{"formula": "the gas-phase reaction Ru(tmm)(CO)3 → Ru(tmm)(CO)2 + CO", "case": "tmm: trimethylenemethane", "xc": "PBE0-D3(BJ)", "remark": "the same calculation in ωB97M-V missed its lab check", "reaction enthalpy at 298 K [kJ/mol]": 197.3, "reaction entropy at 298 K and 1 bar [J/(mol K)]": 165}
{"formula": "gas-phase reaction Co(iPr-amd)2 → Co(iPr-amd)(CH3) + CH3CH(CH3)NC(CH3)NCHCH3", "case": "iPr-amd: N,N'-diisopropylacetamidinate", "xc": "optB88-vdW//PBE0-D3(BJ)", "remark": "not checked against measurements", "reaction enthalpy at 298 K [kJ/mol]": 229.7}
{"formula": "the gas-phase reaction Al(acac)I2 → Al(CH3)I2 + CH3C(O)CHCO", "case": "acac: acetylacetonate", "xc": "CCSD(T)//PBE0-D3(BJ)", "remark": "not checked against measurements", "reaction enthalpy at 298 K [kJ/mol]": 355.6}
{"formula": "vapor-phase ligand metathesis of SiCl4 with Si2H6 giving SiHCl3 and SiH3SiH2Cl", "xc": "PW6B95-D3(BJ)//ωB97X-D3(BJ)", "remark": "not checked against measurements", "reaction enthalpy at 298 K [kJ/mol]": 1.1}
{"formula": "the gas-phase reaction Ti(NHMe)4 → TiH(NHMe)3 + HN=CH2", "xc": "ωB97M-V//PBE0-D3(BJ)", "remark": "not checked against measurements", "reaction enthalpy at 298 K [kJ/mol]": 195.9, "Gibbs energy of reaction at 298 K and 1 bar [kJ/mol]": 148, "Gibbs energy of reaction at 500 K and 1 bar [kJ/mol]": 115, "Gibbs energy of reaction at 700 K and 1 bar [kJ/mol]": 81}
{"formula": "gas-phase oxidative addition Rh(C2H4)2(acac) + NH3 → RhH(C2H4)2(acac)(NH2)", "case": "acac: acetylacetonate", "xc": "ωB97M-V//ωB97X-D3(BJ)", "remark": "this method missed its lab check on transition metals' reaction enthalpies", "reaction enthalpy at 298 K [kJ/mol]": 106.7, "Gibbs energy of reaction at 100 °C and 1 bar [kJ/mol]": 157.0, "Gibbs energy of reaction at 200 °C and 1 bar [kJ/mol]": 170.4, "Gibbs energy of reaction at 300 °C and 1 bar [kJ/mol]": 183.5, "Gibbs energy of reaction at 400 °C and 1 bar [kJ/mol]": 196.4}
{"formula": "the gas-phase reaction Si(CH3)3(N(CH3)2) → SiH(CH3)3 + CH3NCH2", "xc": "r2SCAN+rVV10//PBE0-D3(BJ)", "remark": "not checked against measurements", "reaction enthalpy at 298 K [kJ/mol]": 152.3}
{"formula": "gas-phase reaction Hf(NEtMe)4 + H2S → Hf(NEtMe)3(SH) + HNEtMe", "xc": "PBE0-D3(BJ)", "remark": "not checked against measurements", "reaction enthalpy at 298 K [kJ/mol]": -47.9, "reaction entropy at 298 K and 1 bar [J/(mol K)]": 28}
{"formula": "gas-phase reaction MoOI2 → MoI2 + O", "xc": "ωB97M-V//PBE0-D3(BJ)", "remark": "not checked against measurements", "reaction enthalpy at 298 K [kJ/mol]": 626.7}
{"formula": "MoCl5 + (CH3)2NNH2 → Mo(CH3N(CH3)NH)Cl4 + HCl (protonolysis, gas phase)", "xc": "PBE0-D3(BJ)//ωB97X-D3(BJ)", "remark": "the same calculation in ωB97M-V missed its lab check on transition metals' reaction enthalpies", "reaction enthalpy at 298 K [kJ/mol]": -68.7}
{"formula": "gas-phase reaction MoOCl4 + SiH(OSiH3)3 → MoH(O)Cl3 + SiCl(OSiH3)3", "case": "second reactant: a molecular model of a hydride; surface modeled: silica", "xc": "ωB97M-V//ωB97X-D3(BJ)", "remark": "not checked against measurements", "reaction enthalpy at 298 K [kJ/mol]": -65.3, "Gibbs energy of reaction at 100 °C and 1 bar [kJ/mol]": -78.5, "Gibbs energy of reaction at 200 °C and 1 bar [kJ/mol]": -81.5, "Gibbs energy of reaction at 300 °C and 1 bar [kJ/mol]": -84.4, "Gibbs energy of reaction at 400 °C and 1 bar [kJ/mol]": -87.2}
{"formula": "the gas-phase reaction HfCpCl3 + Si(CH3)(OSiH3)3 → Hf(CH3)CpCl2 + SiCl(OSiH3)3", "case": "second reactant: a molecular model of a methyl; surface modeled: a low-k organosilicate", "xc": "r2SCAN-D4//ωB97X-D3(BJ)", "remark": "not checked against measurements", "reaction enthalpy at 298 K [kJ/mol]": 101.9}
{"formula": "vapor-phase ligand metathesis of GeCl4 with Zn(C2H5)2 giving GeCl3CH2CH3 and Zn(C2H5)Cl", "xc": "r2SCAN-D4//ωB97X-D3(BJ)", "remark": "not checked against measurements", "reaction enthalpy at 298 K [kJ/mol]": -123.7}
{"formula": "gas-phase oxidative addition Mo(CH2CHCH2)Cp(CO) + HCl → MoH(CH2CHCH2)CpCl(CO)", "xc": "ωB97M-V//ωB97X-D3(BJ)", "remark": "this method missed its lab check on transition metals' reaction enthalpies; a species has a lower, rearranged form", "reaction enthalpy at 298 K [kJ/mol]": -116.0, "Gibbs energy of reaction at 100 °C and 1 bar [kJ/mol]": -58.3, "Gibbs energy of reaction at 200 °C and 1 bar [kJ/mol]": -42.6, "Gibbs energy of reaction at 300 °C and 1 bar [kJ/mol]": -27.0, "Gibbs energy of reaction at 400 °C and 1 bar [kJ/mol]": -11.4}
{"formula": "gas-phase reaction SiH3N(C(CH3)(NCH3))(CH3) → CH3NC(CH3)NCH2 + SiH4", "xc": "CCSD(T)//PBE0-D3(BJ)", "remark": "not checked against measurements", "reaction enthalpy at 298 K [kJ/mol]": 165.5}
{"formula": "gas-phase reaction SiF2I2 → SiF2I + I", "xc": "ωB97M(2)//PBE0-D3(BJ)", "reaction enthalpy at 298 K [kJ/mol]": 311.3}
{"formula": "gas-phase reaction Zn(C2H5)(dmap) → Zn(dmap) + C2H5", "case": "dmap: 1-dimethylamino-2-propoxide", "xc": "optB88-vdW//PBE0-D3(BJ)", "remark": "not checked against measurements", "reaction enthalpy at 298 K [kJ/mol]": 270.8}
{"formula": "the gas-phase protolysis ZnCl2 + N2H4 → Zn(NH2NH)Cl + HCl", "xc": "PBE0-D3(BJ)//ωB97X-D3(BJ)", "reaction enthalpy at 298 K [kJ/mol]": 111.9}
{"formula": "the gas-phase protolysis NiCl2 + HCOOH → Ni(HCOO)Cl + HCl", "xc": "PBE0-D3(BJ)//ωB97X-D3(BJ)", "remark": "the same calculation in ωB97M-V missed its lab check on transition metals' reaction enthalpies", "reaction enthalpy at 298 K [kJ/mol]": 7.9}
{"formula": "gas-phase reaction cyclo[C(CH3)CH2CH2CH2CH] → cyclo[C(CH3)CHCH2CHCH] + H2", "xc": "ωB97M(2)//PBE0-D3(BJ)", "remark": "not checked against measurements", "reaction enthalpy at 298 K [kJ/mol]": 106.5}
{"formula": "gas-phase reaction SiMe(OMe)3 + NH3 → SiMe(NH2)(OMe)2 + MeOH", "xc": "ωB97M-V//PBE0-D3(BJ)", "remark": "not checked against measurements", "reaction enthalpy at 298 K [kJ/mol]": 48.1, "Gibbs energy of reaction at 298 K and 1 bar [kJ/mol]": 42, "Gibbs energy of reaction at 500 K and 1 bar [kJ/mol]": 36, "Gibbs energy of reaction at 700 K and 1 bar [kJ/mol]": 29}
{"formula": "gas-phase reaction WCl5 + C6H5OH → W(OC6H5)Cl4 + HCl", "case": "second reactant: a molecular model of a phenolic hydroxyl; surface modeled: an oxidised carbon mask, or a resist", "xc": "r2SCAN-D4//ωB97X-D3(BJ)", "remark": "not checked against measurements; strong spin-orbit coupling is left out", "reaction enthalpy at 298 K [kJ/mol]": -25.6}
{"formula": "gas-phase reaction Ru(C6H6)(tmm) → Ru(C6H6) + tmm", "case": "tmm: trimethylenemethane", "xc": "PBE0-D3(BJ)", "remark": "not checked against measurements; a species has a lower, rearranged form", "reaction enthalpy at 298 K [kJ/mol]": 461.6, "reaction entropy at 298 K and 1 bar [J/(mol K)]": 209}
{"formula": "gas-phase reaction BHI2 → BI2 + H", "xc": "ωB97M-V//PBE0-D3(BJ)", "remark": "not checked against measurements", "reaction enthalpy at 298 K [kJ/mol]": 430.2}
{"formula": "the gas-phase silylation Nb(CH3)3Cl2 + Si2H6 → Nb(SiH3)(CH3)3Cl + SiH3Cl", "xc": "r2SCAN-D4//ωB97X-D3(BJ)", "remark": "not checked against measurements", "reaction enthalpy at 298 K [kJ/mol]": 80.8}
{"formula": "gas-phase reaction Sc(Me-amd)Cp2 → ScCp2 + Me-amd", "case": "Me-amd: N,N'-dimethylacetamidinate", "xc": "r2SCAN+rVV10//PBE0-D3(BJ)", "remark": "not checked against measurements", "reaction enthalpy at 298 K [kJ/mol]": 424.4}
{"formula": "gas-phase reaction Zr(NMe2)3(OtBu) → Zr(NMe2)3(OH) + Me2C=CH2", "xc": "CCSD(T)//PBE0-D3(BJ)", "remark": "not checked against measurements", "reaction enthalpy at 298 K [kJ/mol]": 75.6}
{"formula": "gas-phase abstraction Al(CH3CH(CH3)O)(CH3)2 + OH → Al(CH3CH(CH2)O)(CH3)2 + H2O", "xc": "r2SCAN-D4//ωB97X-D3(BJ)", "reaction enthalpy at 298 K [kJ/mol]": -69.8}
{"formula": "gas-phase abstraction Ir(EtCp)(cod) + OH → Ir(cyclo[CH2CH2CHCHCH2CHCHCH])(EtCp) + H2O", "case": "cod: 1,5-cyclooctadiene", "xc": "r2SCAN-D4//ωB97X-D3(BJ)", "remark": "the same calculation in ωB97M-V missed its lab check on transition metals' reaction enthalpies", "reaction enthalpy at 298 K [kJ/mol]": -118.5}
{"formula": "gas-phase reaction Zn(NMe2)2 + NH3 → Zn(NH2)(NMe2) + HNMe2", "xc": "PBE0-D3(BJ)", "remark": "not checked against measurements", "reaction enthalpy at 298 K [kJ/mol]": -7.4, "reaction entropy at 298 K and 1 bar [J/(mol K)]": 31}
{"formula": "gas-phase reaction Zn(OEt)2 + HF → ZnF(OEt) + EtOH", "xc": "CCSD(T)//PBE0-D3(BJ)", "remark": "not checked against measurements", "reaction enthalpy at 298 K [kJ/mol]": -23.0}
{"formula": "gas-phase reaction Al(CH3)3 + Si(OCH3)(OSiH3)3 → Al(CH3O)(CH3)2 + Si(CH3)(OSiH3)3", "case": "second reactant: a molecular model of a methoxy group; surface modeled: silica", "xc": "CCSD(T)//ωB97X-D3(BJ)", "remark": "not checked against measurements", "reaction enthalpy at 298 K [kJ/mol]": -32.8}